crystal & space group & case & theory & remark & result \\
\hline
SOCl$_2$ on clean anatase TiO$_2$(101) & - & coverage 0.86 per nm², intact & r2SCAN+rVV10 & not checked against measurements & energy of adsorption, negative when adsorption is favorable -0.83 eV \\
4H-SiC & P6$_3$mc, hexagonal & (O$_{C}$–V$_{Si}$) defect complex, 4H polytype, charge -2, on the Si site with 4 C at 1.88 to 1.89 Å and the C site with 4 Si at 1.88 to 1.90 Å, atom: C with 3 Si at 1.77 to 1.78 Å, 2.1 Å from the defect & HSE06 ΔSCF on r2SCAN geometries & such values missed their lab check & C 1s XPS chemical shift vs. the equivalent site in the defect-free crystal -2.72 eV; C 1s XPS chemical shift vs. the mean of all carbon sites in the defect-free crystal -2.75 eV \\